First-principles data

Formula  Space group  System  Functional  Remark  Result
orthorhombic YRhGa(010) surface  Pnma  film thickness 4.3 Å  PET-OMAD-S (machine-learned potential)  -  surface energy 1.35 J m-2
monoclinic K4Si2As3P  Cm  -  r²SCAN  -  electron effective mass m* 0.80 m_e
HfSiO4  I41/amd  Na substituting for Hf, 25% Na  TASK  -  total magnetic moment per cell 3 Bohr magnetons; largest on-site spin moment 0.475 Bohr magnetons
cubic YTiF6(001) surface  Fm-3m  film thickness 4.1 Å  SevenNet-0 (machine-learned potential)  -  surface energy 0.61 J m-2
rhombohedral Mn2Fe2Co  R3m  -  MEAM (force field)  -  mean atomic volume 11.9 Å3/atom
cubic CoNiCuAl  F-43m  -  PBEsol  -  mean atomic volume 11.1 Å3/atom
rhombohedral Ca4Zr3TaN8  R-3m  W_{Zr}, substitution level 1/6  PET-OMat-S (machine-learned potential)  -  ΔE_sub 3.48 eV
monoclinic ZrTaC  P2/m  -  mBEEF  doubtful: it includes the strain energy of another functional's geometry  Zr2C–Ta2C mixing energy (P-3m1 endmembers as reference) 48.45 meV atom⁻¹
tetragonal MoNi2Al(110) surface  P4/mmm  film thickness 5.7 Å  PBEsol  -  density of states within about 0.2 eV of the Fermi energy 0.804 states/eV per atom
mullite-type Bi2Al4O9  -  H_{O} (site 3 of 4), substitution level 1/18  r²SCAN  -  lattice constant a 7.659 Å; b 8.117 Å; lattice constant c 5.716 Å; mean dopant–neighbour distance over the 3 closest atoms 1.944 Å; per-atom volume change ΔV/V0 -0.776 %
cubic Ti6Pt7Al16  Fm-3m  Hf_{Ti}, substitution level 1/6  PBEsol  -  density of states within about 0.4 eV of the Fermi energy 0.323 states/eV per atom
orthorhombic Pb2CdS3(100) surface  Imm2  film thickness 8.4 Å  LDA  -  computed energy band gap 1.11 eV